Computed values

A random distribution of ruthenium vacancies in Al3Ru2 (space group I4/mmm, tetragonal) (12.0 per 100 lattice sites, or 30% of the Ru sites) was studied in r2SCAN on PBEsol geometries, where its estimated relative weight of Al states in the Fermi-level PDOS equals 15 % and its estimated relative weight of Ru states in the Fermi-level PDOS equals 85 %.